First-principles data

At the r2SCAN on HSE06 geometries level, the H–Au complex ($\mathrm{H_{i}}$–$\mathrm{Au_{Si}}$) in Si-I (charge -1, spin 1/2, about C1 symmetry, nucleus: Si with 4 Si at 2.36 to 2.37 Å, 5.95 Å from the atom with the most spin) (remark: the isotropic part lacks core polarization) shows an isotropic ²⁹Si hyperfine coupling a of -18.8 MHz and an axial ²⁹Si hyperfine coupling b (A∥ = a + 2b) of -3.78 MHz.
At the DD-PBE0 on HSE06 geometries level, the vacancy–B complex ($\mathrm{V_{Ge}}$–$\mathrm{B_{Ge}}$) in diamond-cubic Ge (at the experimental lattice constants, 0 charge state, spin-1/2, near-Cs symmetry) (remark: sensitive to the k-mesh) shows a net spin on all the B atoms of 0.01 electrons and a net spin on all the Ge atoms of 0.99 electrons.
At the r²SCAN level, an O atom (bonded to 2 In and 2 Ga; 3.44 Å from the defect) at an O vacancy holding one H (charge -1; as H on metal; the missing O was bonded to 3 In and 1 Zn; nearest metals Zn at 1.7 Å, In at 2.0 Å, In at 2.3 Å, In at 2.3 Å and Zn at 3.0 Å) in amorphous InGaZnO4 (remark: such values missed their lab check; a learned potential made the glass; it may ionize in a larger cell; metals trap two of the electrons, and in HSE06 such forms are almost never as stable as charge +1) shows a quadrupole coupling C_Q of ¹⁷O of 2.33 MHz and a field-gradient asymmetry η of 0.87.
According to RPBE//rev-vdW-DF2, the reaction SiF3I* → SiF2I* + F* on Si-terminated TaSi2(10-12) (remark: a lower path, on which other bonds change too, may exist) has an energy of the transition state relative to the gas-phase reactant of 1.25 eV.
At the LC-ωPBE-D3(BJ)/SMD//B3LYP-D4 level, the oxidation of the Si-Si linkage in Si(OH)F$_{2}$-SiH$_{3}$ (a molecular model of silicon) in aqueous media with H$_{2}$O$_{2}$ as the oxidant (reactants plus 3 explicit H2O, etchant conc. 1 M, multistep oxidative route) (remark: this method missed its lab check; the change with temperature is unreliable) shows a log10 of the Eyring rate per bond in s⁻¹ (80 °C, 1 mol/L of etchant) of -2.7.
According to RPBE ΔSCF on r2SCAN+rVV10 geometries, a surface Rh atom (bonded to 9 Rh, and to C of the adsorbate; 0.1 Å above the adsorbate-free surface's top heavy atom; one of 6 alike) beside reacted Mo(CO)6 (split into C4MoO4 (on Rh) and 2 × CO (on Rh)) on clean Rh(111) (adsorbed at a surface density of 1.01 × 10¹⁴ per cm²) (remark: its lab check passed, but had no case like this; other products may be lower) has a core-level Rh 3d5/2 binding energy (from the Fermi level, calibrated to one measured line) of 306.89 eV and a core-level Rh 3d5/2 binding-energy shift (relative to the substrate's own line) of -0.33 eV.
At the HSE06-D3(BJ)//r2SCAN+rVV10 with a ωB97M-V cluster correction level, the etch step (*O)3Si(OH) + HCl(g) → (*O)3SiCl + H2O(g) (HCl replacing OH) on amorphous SiO$_{2}$ with a surface concentration of 1.4 free –OH sites/nm² (reacting Si initially has O nearest neighbors at 1.62, 1.64, 1.64 and 1.66 Å and loses its bond to the one at 1.62 Å, 1.45 nm² cell) (remark: r2SCAN+rVV10 missed its lab check on barriers; one patch of a glass that a learned potential made; one site of one small amorphous model; other bonds change too; the surface is metastable, as it has a lower form) shows an activation barrier (from the adsorbed state) of 1.26 eV, a transition-state energy (relative to the separated reactants) of 0.87 eV and a reverse barrier (from the adsorbed products) of 1.09 eV.
According to PBEsol ΔSCF on r2SCAN+rVV10 geometries, a surface Hf atom (bonded to 6 O; 2.1 Å below the adsorbate-free surface's top heavy atom) beside the adsorbed product of the step O-H* + (O)2Hf(NMe2)2* → (O)3Hf(NMe2)* + HNMe2 (earlier: Hf(NMe2)4 binds at O-H and loses NMe2 as HNMe2, then the grafted group loses NMe2 as HNMe2 to another O-H) on hydroxylated monoclinic HfO$_{2}$ ($\bar{1}$11) facet with 2.3 terminal OH and 2.3 μ-OH groups per nm² (adsorbed at a surface density of 0.76 × 10¹⁴ per cm²) (remark: its lab check passed, but had no case like this; the product may have lower forms; less sure for a transition metal in a compound) has a core-level Hf 4f7/2 binding-energy shift (relative to the substrate's own line) of -0.03 eV.
According to optB86b-vdW, parallel-stacked bilayer WS$_{2}$ in AbA BcB registry (+4% in-plane biaxial strain, sites labeled bottom to top, uppercase for anions and lowercase for cations) (remark: not checked against measurements) has a valence band maximum relative to the vacuum above of -5.338 eV and a conduction band minimum relative to the vacuum above of -4.740 eV.
At the r2SCAN-D4//ωB97X-D3(BJ) level, the gas-phase dissociative ionization e⁻ + SiMeEt → SiEt + CH3⁺ + 2 e⁻ (remark: not checked against measurements) shows a thermochemical threshold energy at 0 K of 13.07 eV.
According to optB86b-vdW on r2SCAN geometries, Ti diffusion via vacancies in TaN (P$\bar{6}$m2, #187) (occupying the Ta lattice site, associated with a missing Ta atom) (remark: not checked against measurements; a lower path may be missing; activation energies built on it missed their lab check) has a migration barrier (within the (001) plane) of 3.57 eV and a top of the highest hop in which the guest moves (above the lowest guest-vacancy pair) of 2.74 eV.
According to ωB97M(2)//PBE0-D3(BJ), the gas-phase reaction WCl5(NEtMe) → WCl5 + NEtMe (remark: not checked against measurements; spin-orbit coupling is treated only roughly) has a bond dissociation enthalpy at 298 K of 225.2 kJ/mol.
According to LC-ωPBE-D3(BJ)/SMD//B3LYP-D4, the aqueous cleavage of the Ge-Ge bond of GeH(OH)2-GeH3 (a cluster model of germanium) by F⁻ (3 further explicit waters, etchant at 1 mol/L, associative path) (remark: this method missed its lab check; the change with temperature is unreliable; ωB97M-V's barriers for Ge and SiGe are far above those from measured etch rates) has a log10 of the Eyring rate per bond in s⁻¹ (80 °C, 1 mol/L of etchant) of -8.8.
According to r²SCAN, 4H-SiC (P63mc) with Sn on 2.08% of the Si sites (1.0×10²¹ cm⁻³) (periodic array of neutral dopants, site beside 4 C (hexagonal), at the undoped r2SCAN lattice, site symmetry 3m, no spin-orbit coupling) (remark: not checked against measurements; another form is close in energy, and other methods may prefer it) has a shift of the valence band edge on doping (aligned at the host's cores) of 0.002 eV, a spectral weight kept by the valence band edge of 97 %, a share of the valence band edge on Sn of 1.5 %, a shift of the conduction band edge on doping (aligned at the host's cores) of 0.014 eV, a spectral weight kept by the conduction band edge of 98 % and a share of the conduction band edge on Sn of 1.9 %.
According to PBEsol + transition-state theory with r2SCAN vibrations, Mo$_{3}$Al (Pm$\bar{3}$n, #223) (stoichiometric compound) (remark: the same calculation in r2SCAN missed its lab check on diffusion in compounds; a lower path may exist) has a Arrhenius activation energy at 300 °C of the net-transport (not tracer) diffusivity of Al of 7.21 eV, a log10 of the net-transport (not tracer) diffusivity of Al in cm²/s at 100 °C of -94.6, a log10 of the net-transport (not tracer) diffusivity of Al in cm²/s at 300 °C of -60.6 and a log10 of the net-transport (not tracer) diffusivity of Al in cm²/s at 400 °C of -51.2.
At the PBEsol ΔSCF on r2SCAN+rVV10 geometries level, a C atom (bonded to 3 H and Si) of intact adsorbed SiMeCl3 on clean NiSi(010) surface (indexed in Pnma with b as the shortest axis) (adsorbed at a surface density of 0.89 × 10¹⁴ per cm²) (remark: its lab check passed, but had no case like this; the thin slab distorts; the surface is metastable, as it has a lower form; at best metastable, as a reacted form is lower) shows a core-level C 1s binding energy (from the Fermi level, calibrated to one measured line) of 284.41 eV.